First-principles data

| crystal | space group | method | result |
|---|---|---|---|
| BaCdF4 | Cmc21 | SevenNet-l3i5 (machine-learned potential) | formation energy -3.06 eV per atom |
| tetragonal Ni2RuY3 | P4/mmm, no. 123 | SevenNet-0 (machine-learned potential) | elastic constant C44 18.21 GPa; Poisson's ratio (Hill average) 0.392; longitudinal speed of sound in a polycrystal 4.390 km/s; transverse speed of sound in a polycrystal 1.849 km/s; elastic Debye temperature 230.6 K |